Calculations on the gas-phase reaction HfCl3(NEt2) → HfHCl3 + EtN=CHMe with transition-state theory on CCSD(T)//PBE0-D3(BJ) (remark: not checked against measurements; the saddle lies below the separated products) yield a log10 k_uni (s⁻¹) in the high-pressure limit at 200 °C of -6.8, a log10 k_uni (s⁻¹) in the high-pressure limit at 300 °C of -3.3 and a log10 k_uni (s⁻¹) in the high-pressure limit at 400 °C of -0.8.
Calculations on the gas-phase reaction ZnH(NiPr2) → ZnH2 + iPrN=CMe2 with transition-state theory on CCSD(T)//PBE0-D3(BJ) (remark: not checked against measurements) yield a log10 k_uni (s⁻¹) in the high-pressure limit at 200 °C of -4.5, a log10 k_uni (s⁻¹) in the high-pressure limit at 300 °C of -1.4 and a log10 k_uni (s⁻¹) in the high-pressure limit at 400 °C of 0.9.
Calculations on the gas-phase reaction Si(vinyl)F3 → SiHF3 + C2H2 with transition-state theory on ωB97M-V//PBE0-D3(BJ) (remark: not checked against measurements) yield a log10 k_uni (s⁻¹) in the high-pressure limit at 200 °C of -28.7, a log10 k_uni (s⁻¹) in the high-pressure limit at 300 °C of -21.3 and a log10 k_uni (s⁻¹) in the high-pressure limit at 400 °C of -16.1.
With transition-state theory on ωB97M(2)//PBE0-D3(BJ), we obtain for the gas-phase reaction SiMe3(NHEt) → SiHMe3 + HN=CHMe (remark: not checked against measurements) a log10 k_uni (s⁻¹) in the high-pressure limit at 200 °C of -24.3, a log10 k_uni (s⁻¹) in the high-pressure limit at 300 °C of -17.9 and a log10 k_uni (s⁻¹) in the high-pressure limit at 400 °C of -13.3.
Calculations on the gas-phase reaction SiH3(GeH3) → SiH2 + GeH4 with transition-state theory on ωB97M-V (remark: not checked against measurements; the saddle lies below the separated products) yield a log10 k_uni (s⁻¹) in the high-pressure limit at 200 °C of -8.9, a log10 k_uni (s⁻¹) in the high-pressure limit at 300 °C of -4.8 and a log10 k_uni (s⁻¹) in the high-pressure limit at 400 °C of -2.1.
Calculations on the gas-phase reaction As(NiPr2)3 → AsH(NiPr2)2 + iPrN=CMe2 with transition-state theory on PBE0-D3(BJ) (remark: not checked against measurements) yield a log10 k_uni (s⁻¹) in the high-pressure limit at 200 °C of -14.4, a log10 k_uni (s⁻¹) in the high-pressure limit at 300 °C of -9.5 and a log10 k_uni (s⁻¹) in the high-pressure limit at 400 °C of -6.0.
Calculations on the gas-phase reaction MoO2HF → MoO2 + HF with transition-state theory on ωB97M(2)//ωB97M-V (remark: not checked against measurements; the saddle lies below the separated products; the program warned about an electronic state; the products need a change of spin) yield a log10 k_uni (s⁻¹) in the high-pressure limit at 200 °C of -17.7, a log10 k_uni (s⁻¹) in the high-pressure limit at 300 °C of -12.2 and a log10 k_uni (s⁻¹) in the high-pressure limit at 400 °C of -8.3.
Calculations on the gas-phase reaction SiH3(NCO) → SiH2 + HNCO with transition-state theory on ωB97M-V//PBE0-D3(BJ) (remark: not checked against measurements) yield a log10 k_uni (s⁻¹) in the high-pressure limit at 200 °C of -23.1, a log10 k_uni (s⁻¹) in the high-pressure limit at 300 °C of -16.6 and a log10 k_uni (s⁻¹) in the high-pressure limit at 400 °C of -12.1.
With transition-state theory on r2SCAN-D4//ωB97M-V, we obtain for the gas-phase reaction B(nPr)3 → BH(nPr)2 + propene (remark: not checked against measurements; the saddle lies below the separated products) a log10 k_uni (s⁻¹) in the high-pressure limit at 200 °C of 0.1, a log10 k_uni (s⁻¹) in the high-pressure limit at 300 °C of 2.3 and a log10 k_uni (s⁻¹) in the high-pressure limit at 400 °C of 3.9.
With transition-state theory on r2SCAN-D4//PBE0-D3(BJ), we obtain for the gas-phase reaction SiF3(OiPr) → SiF3(OH) + propene (remark: not checked against measurements) a log10 k_uni (s⁻¹) in the high-pressure limit at 200 °C of -9.3, a log10 k_uni (s⁻¹) in the high-pressure limit at 300 °C of -5.2 and a log10 k_uni (s⁻¹) in the high-pressure limit at 400 °C of -2.4.
With transition-state theory on ωB97M-V//PBE0-D3(BJ), we obtain for the gas-phase reaction SnH3(iBu) → SnH4 + Me2C=CH2 (remark: not checked against measurements) a log10 k_uni (s⁻¹) in the high-pressure limit at 200 °C of -21.7, a log10 k_uni (s⁻¹) in the high-pressure limit at 300 °C of -15.6 and a log10 k_uni (s⁻¹) in the high-pressure limit at 400 °C of -11.3.
With transition-state theory on PBE0-D3(BJ), we obtain for the gas-phase reaction BH2(NHtBu) → BH2(NH2) + Me2C=CH2 (remark: not checked against measurements) a log10 k_uni (s⁻¹) in the high-pressure limit at 200 °C of -21.4, a log10 k_uni (s⁻¹) in the high-pressure limit at 300 °C of -15.1 and a log10 k_uni (s⁻¹) in the high-pressure limit at 400 °C of -10.6.
Calculations on the gas-phase reaction Ga(iPr)3 → GaH(iPr)2 + propene with transition-state theory on PBE0-D3(BJ) (remark: not checked against measurements) yield a log10 k_uni (s⁻¹) in the high-pressure limit at 200 °C of -1.8, a log10 k_uni (s⁻¹) in the high-pressure limit at 300 °C of 0.8 and a log10 k_uni (s⁻¹) in the high-pressure limit at 400 °C of 2.7.
With transition-state theory on ωB97M(2)//PBE0-D3(BJ), we obtain for the gas-phase reaction GeEtCl3 → GeHCl3 + C2H4 (remark: not checked against measurements) a log10 k_uni (s⁻¹) in the high-pressure limit at 200 °C of -28.4, a log10 k_uni (s⁻¹) in the high-pressure limit at 300 °C of -21.2 and a log10 k_uni (s⁻¹) in the high-pressure limit at 400 °C of -16.1.
With transition-state theory on PBE0-D3(BJ), we obtain for the gas-phase reaction Ti(C5Me5)(OiPr)3 → Ti(C5Me5)(OH)(OiPr)2 + propene (remark: not checked against measurements) a log10 k_uni (s⁻¹) in the high-pressure limit at 200 °C of -14.3, a log10 k_uni (s⁻¹) in the high-pressure limit at 300 °C of -9.4 and a log10 k_uni (s⁻¹) in the high-pressure limit at 400 °C of -6.0.
With transition-state theory on r2SCAN-D4//PBE0-D3(BJ), we obtain for the gas-phase reaction TiH(NMe2)3 → Ti(NMe2)2 + HNMe2 (remark: not checked against measurements; the saddle lies below the separated products; the program warned about an electronic state; the products need a change of spin) a log10 k_uni (s⁻¹) in the high-pressure limit at 200 °C of -10.1, a log10 k_uni (s⁻¹) in the high-pressure limit at 300 °C of -5.9 and a log10 k_uni (s⁻¹) in the high-pressure limit at 400 °C of -3.0.
With transition-state theory on ωB97M-V//PBE0-D3(BJ), we obtain for the gas-phase reaction AsH2(NiPr2) → AsH3 + iPrN=CMe2 (remark: not checked against measurements; unsure, as CCSD(T) disagrees) a log10 k_uni (s⁻¹) in the high-pressure limit at 200 °C of -16.0, a log10 k_uni (s⁻¹) in the high-pressure limit at 300 °C of -10.8 and a log10 k_uni (s⁻¹) in the high-pressure limit at 400 °C of -7.2.
With transition-state theory on ωB97M-V//PBE0-D3(BJ), we obtain for the gas-phase reaction InCl2(NEtMe) → InHCl2 + MeN=CHMe (remark: not checked against measurements) a log10 k_uni (s⁻¹) in the high-pressure limit at 200 °C of -3.5, a log10 k_uni (s⁻¹) in the high-pressure limit at 300 °C of -0.5 and a log10 k_uni (s⁻¹) in the high-pressure limit at 400 °C of 1.6.
With transition-state theory on r2SCAN-D4//PBE0-D3(BJ), we obtain for the gas-phase reaction SnH3(OMe) → SnH2 + MeOH (remark: not checked against measurements) a log10 k_uni (s⁻¹) in the high-pressure limit at 200 °C of -6.0, a log10 k_uni (s⁻¹) in the high-pressure limit at 300 °C of -2.6 and a log10 k_uni (s⁻¹) in the high-pressure limit at 400 °C of -0.2.
With transition-state theory on ωB97M(2)//PBE0-D3(BJ), we obtain for the gas-phase reaction GeH3(vinyl) → GeH4 + C2H2 (remark: not checked against measurements) a log10 k_uni (s⁻¹) in the high-pressure limit at 200 °C of -29.3, a log10 k_uni (s⁻¹) in the high-pressure limit at 300 °C of -21.8 and a log10 k_uni (s⁻¹) in the high-pressure limit at 400 °C of -16.4.
With transition-state theory on r2SCAN-D4//PBE0-D3(BJ), we obtain for the gas-phase reaction Si(tBu)(NMe2)3 → SiH(NMe2)3 + Me2C=CH2 (remark: not checked against measurements) a log10 k_uni (s⁻¹) in the high-pressure limit at 200 °C of -24.8, a log10 k_uni (s⁻¹) in the high-pressure limit at 300 °C of -18.3 and a log10 k_uni (s⁻¹) in the high-pressure limit at 400 °C of -13.7.
With transition-state theory on ωB97M-V//PBE0-D3(BJ), we obtain for the gas-phase reaction SiH3(NMe2) → SiH2 + HNMe2 (remark: not checked against measurements) a log10 k_uni (s⁻¹) in the high-pressure limit at 200 °C of -17.3, a log10 k_uni (s⁻¹) in the high-pressure limit at 300 °C of -11.9 and a log10 k_uni (s⁻¹) in the high-pressure limit at 400 °C of -8.1.
Calculations on the gas-phase reaction Ti(NEt2)4 → TiH(NEt2)3 + EtN=CHMe with transition-state theory on r2SCAN-D4//PBE0-D3(BJ) (remark: not checked against measurements) yield a log10 k_uni (s⁻¹) in the high-pressure limit at 200 °C of -8.3, a log10 k_uni (s⁻¹) in the high-pressure limit at 300 °C of -4.6 and a log10 k_uni (s⁻¹) in the high-pressure limit at 400 °C of -2.0.
With transition-state theory on PBE0-D3(BJ), we obtain for the gas-phase reaction Hf(OiPr)4 → HfH(OiPr)3 + Me2CO (remark: not checked against measurements; the saddle lies below the separated products) a log10 k_uni (s⁻¹) in the high-pressure limit at 200 °C of -8.2, a log10 k_uni (s⁻¹) in the high-pressure limit at 300 °C of -4.5 and a log10 k_uni (s⁻¹) in the high-pressure limit at 400 °C of -1.9.